Computed values

compound & space group & system & functional & remark & result \\
\hline
InGa2AsSb2 & P3m1 & (11-20) surface, 4.4 Å film & DFT (PBE) & - & mean distance to the nearest neighbour 2.585 Å; distance between the film's outermost nuclei 3.171 Å; shortest distance between two atoms 2.446 Å \\
WTaSi$_{4}$ & #12 & (100) face, 4.0 Å film & DFT (PBE) & - & density of states within about 0.2 eV of the Fermi level 0.837 states/eV per atom \\
NiPtSi & #119 & - & SevenNet-0 (machine-learned potential) & - & longitudinal speed of sound in a polycrystal 4.485 km/s; transverse speed of sound in a polycrystal 1.586 km/s; elastic Debye temperature 221.4 K \\
TiZrTe$_{4}$ & - & sheet & DFT (PBE) & - & formation energy -0.8 eV per atom \\
Al$_{5}$Ti & #189 & - & DFT (PBE) & - & density of states within about 0.4 eV of the Fermi level 0.758 states/eV per atom; spin polarisation near the Fermi level 7.88 %; largest spin moment on one atom 1.092 μB; Drude plasma energy (mean over directions) 4.946 eV; Drude plasma energy (in the basal plane) 4.626 eV; Drude plasma energy (along c) 5.530 eV \\
BaTe$_{3}$ (barium tritelluride) & #113 & (100) face, 11.9 Å film & DFT (PBE) & - & computed smallest direct gap 1.006 eV \\
Ti2CO6 & C222 & - & DFT (PBE) & - & formation energy -2.3 eV per atom \\
Ta$_{4}$GaSe$_{8}$ & #216 & - & DFT (PBEsol) & doubtful & density of states within about 0.4 eV of the Fermi level 0.403 states/eV per atom \\